Task: estimate the DFT (PBEsol) result for TaNi2Al5 (I4/mmm) (at 6 GPa).
Answer: density of states within about 0.2 eV of the Fermi energy 0.284 states/eV per atom, modulus of rigidity (Hill average) 101.4 GPa, E_Hill 254.8 GPa, C11 302.4 GPa, C12 91.24 GPa and C13 129.4 GPa

Q: What does HSE06 hybrid DFT give for CsCl-type MnPd (-1.2% biaxial strain in the (001) plane) (remark: not the ground state)?
A: The density of states within about 0.2 eV of the Fermi energy is 0.309 states/eV per atom, the spin polarisation near the Fermi level is -11.01 %, the largest local magnetic moment (spin contribution) is 4.486 μB and the mean in-plane normal stress in the tension-positive convention is 1.783 GPa.
Measurements on unstrained MnPd (P4/mmm) find an ordered moment of 4.4 μB (for Mn, neutron diffraction).

Task: estimate the OFR2 result for chrome carbide (P4/mbm) (+1% biaxial strain in the (110) plane).
Answer: density of states within about 0.2 eV of the Fermi energy 0.932 states/eV per atom, energy relative to the unstrained structure 2.652 meV per atom and mean in-plane normal stress in the tension-positive convention 5.318 GPa

Q: What does DFT (PBEsol) give for PdCuAuIn (Pmmm) (at 1.5 GPa)?
A: The density of states within about 0.2 eV of the Fermi energy is 0.357 states/eV per atom and the average electron speed at the Fermi level is 7.718 10⁵ m/s.

Q: What does DFT-LDA give for Zr2TiS2Se4 (P3m1)?
A: The density of states within about 0.2 eV of the Fermi energy is 0.157 states/eV per atom.

Q: What does DFT (PBEsol) give for RaN2 (C2/c) (+1.5% biaxial strain in the (010) plane, other dimensions held)?
A: The density of states within about 0.2 eV of the Fermi energy is 0.577 states/eV per atom, the energy relative to the unstrained structure is 2.810 meV per atom and the mean in-plane normal stress in the tension-positive convention is 1.694 GPa.

Task: estimate the HSE06 hybrid DFT result for Nb2VCr (P4/mmm) (on the lattice of Nb2VMo).
Answer: density of states within about 0.2 eV of the Fermi energy 1.132 states/eV per atom and average electron speed at the Fermi level 4.567 10⁵ m/s

Q: What does r2SCAN meta-GGA give for TaPtS4 (P2/m)?
A: The density of states within about 0.2 eV of the Fermi energy is 0.530 states/eV per atom.

Q: What does revTPSS give for theta-TaN (P-6m2) (-3.6% biaxial strain in the (10-10) plane)?
A: The density of states within about 0.2 eV of the Fermi energy is 0.041 states/eV per atom.

Q: What does r2SCAN meta-GGA give for V5Ru2Fe (I4/mmm)?
A: The density of states within about 0.2 eV of the Fermi energy is 0.728 states/eV per atom.

Q: What does DFT (PBEsol) give for ordered Ge1.5Si0.5C (Cm)?
A: The density of states within about 0.2 eV of the Fermi energy is 0.113 states/eV per atom.

Task: estimate the DFT (PBEsol) result for ZrNi2Al5 (I4/mmm).
Answer: density of states within about 0.2 eV of the Fermi energy 0.305 states/eV per atom

Q: What does rev-vdW-DF2 give for FeCl2F6 (R-3) (at 3 GPa)?
A: The density of states within about 0.2 eV of the Fermi energy is 0.543 states/eV per atom, the spin polarisation near the Fermi level is 95.46 % and the largest local magnetic moment (spin contribution) is 2.193 μB.

Task: estimate the HSE06 hybrid DFT result for HfRuIn5 (P4/mmm).
Answer: density of states within about 0.2 eV of the Fermi energy 0.341 states/eV per atom, modulus of rigidity (Hill average) 37.95 GPa, E_Hill 100.7 GPa, C11 152.1 GPa, C12 53.51 GPa and C13 79.17 GPa

Task: estimate the optB86b-vdW result for HfTi2Cr2N5 (R3m) (+2.4% biaxial strain in the (0001) plane).
Answer: density of states within about 0.2 eV of the Fermi energy 0.345 states/eV per atom, spin polarisation near the Fermi level -7.73 % and largest local magnetic moment (spin contribution) 2.598 μB

Q: What does DFT-LDA give for Ba3Zn2Ge2 (Immm)?
A: The density of states within about 0.2 eV of the Fermi energy is 0.515 states/eV per atom.